r²SCAN run on Ba2LaSbO6 (space group R-3) finished: percent change of axes for 1 percent of volume (a) = 0.29, percent change of axes for 1 percent of volume (c) = 0.41
r²SCAN run on M-Nb2O5 finished: percent change of axes for 1 percent of volume (a) = 0.37, percent change of axes for 1 percent of volume (c) = 0.26
r2SCAN+U run on B4BiCr3O12 (space group R32, rhombohedral) finished: percent change of axes for 1 percent of volume (a) = 0.20, percent change of axes for 1 percent of volume (c) = 0.60
r²SCAN run on BaN8Si6 (space group Imm2, orthorhombic) finished: percent change of axes for 1 percent of volume (a) = 0.39, percent change of axes for 1 percent of volume (b) = 0.32, percent change of axes for 1 percent of volume (c) = 0.29
r²SCAN run on As2Mg3O8 (space group P21/c, monoclinic) finished: percent change of axes for 1 percent of volume (a) = 0.08, percent change of axes for 1 percent of volume (b) = 0.41, percent change of axes for 1 percent of volume (c) = 0.31
r²SCAN run on KLaO2 (space group R-3m, rhombohedral) finished: percent change of axes for 1 percent of volume (a) = 0.22, percent change of axes for 1 percent of volume (c) = 0.56
r²SCAN run on La2MgO6Ru (space group R-3, rhombohedral) finished: percent change of axes for 1 percent of volume (a) = 0.30, percent change of axes for 1 percent of volume (c) = 0.40
r2SCAN+rVV10 run on ordered MgTe0.5S0.5 (space group I-42d, tetragonal) finished: percent change of axes for 1 percent of volume (a) = 0.34, percent change of axes for 1 percent of volume (c) = 0.32
r²SCAN run on gamma-N3Nb4 finished: percent change of axes for 1 percent of volume (a) = 0.34, percent change of axes for 1 percent of volume (c) = 0.33
r²SCAN run on Cu3Si (space group I4/mmm, tetragonal) finished: percent change of axes for 1 percent of volume (a) = 0.34, percent change of axes for 1 percent of volume (c) = 0.32
r2SCAN+rVV10 run on ordered GeTe0.75Se0.25 (space group R3m, rhombohedral) finished: percent change of axes for 1 percent of volume (a) = 0.16, percent change of axes for 1 percent of volume (c) = 0.69
r2SCAN+rVV10 run on beta-O5V2 (space group P21/m, monoclinic) finished: percent change of axes for 1 percent of volume (a) = 0.14, percent change of axes for 1 percent of volume (b) = 0.00, percent change of axes for 1 percent of volume (c) = 0.86
r2SCAN+rVV10 run on Ag2GeHgSSe3 (space group Cm, monoclinic) finished: percent change of axes for 1 percent of volume (a) = 0.14, percent change of axes for 1 percent of volume (b) = 0.41, percent change of axes for 1 percent of volume (c) = 0.41